{"compound": "orthorhombic CO2", "space_group": "Pbcn", "method": "optB88-vdW", "theoretical smallest direct gap [eV]": 6.537}
{"compound": "monoclinic CaCdV2O7", "space_group": "C2", "method": "r2SCANh", "theoretical smallest direct gap [eV]": 4.354}
{"compound": "Zn2SiSe4", "space_group": "I-42d", "method": "sX-LDA", "theoretical smallest direct gap [eV]": 2.041}
{"compound": "monoclinic Cd2Sn2PSb3", "space_group": "C2", "system": "-1.2% biaxial strain in the (001) plane", "method": "DFT-HSE06", "theoretical smallest direct gap [eV]": 0.299}
{"compound": "monoclinic YSc2Al2N5", "space_group": "C2/m", "system": "+1% biaxial strain in the (001) plane, other dimensions held", "method": "DFT-HSE06", "theoretical smallest direct gap [eV]": 2.260}
{"compound": "monoclinic C6H8As2", "space_group": "P21/c", "system": "at 4 GPa", "method": "HLE17", "theoretical smallest direct gap [eV]": 1.179}
{"compound": "PbMgSe2", "space_group": "Pmmn", "system": "+3% shear strain between [010] and [100]", "method": "HSE12s", "theoretical smallest direct gap [eV]": 1.906}
{"compound": "C16H11N3", "space_group": "P-1", "system": "at 2 GPa", "method": "M08-SO", "theoretical smallest direct gap [eV]": 4.618}
{"compound": "rhombohedral Pb3HgTe4", "space_group": "R-3m", "method": "GW (G0W0 from r2SCAN)", "theoretical smallest direct gap [eV]": 0.989}
{"compound": "trigonal Sb2Te3", "space_group": "P-3m1", "system": "+3% uniaxial strain along [1-100]", "method": "GW (G0W0 from r2SCAN)", "theoretical smallest direct gap [eV]": 0.489}
{"compound": "monoclinic BaGeAs2O8", "space_group": "C2/m", "method": "HSE12", "theoretical smallest direct gap [eV]": 5.620, "median energy of the optical transitions [eV]": 12.90}
{"compound": "triclinic C31H16Br2N9", "space_group": "P-1", "system": "at 3 GPa", "method": "DFT-r2SCAN", "remark": "doubtful: the gap is so narrow that the bands may be crossed or inverted", "theoretical smallest direct gap [eV]": 0.103}